Computed values

Within ωB97M-V/SMD//B3LYP-D4, the first transition state for NH3-assisted hydrolysis of the Ge–Si bond in GeH2(OH)-SiH3 (SiGe cluster model) in aqueous solution (3 further explicit waters, etchant at 1 mol/L, direct path with no adduct; at this point: Ge-O forms, Ge-Si breaks and H transfer) is found to have a Wiberg bond order (WBO) of the germanium–silicon bond to the leaving group of 0.15, an intrinsic atomic orbital partial charge on the central germanium atom of 1.12 e, a q_IAO(leaving Si) of -0.29 e and a WBI of the forming Ge–O bond of 0.68.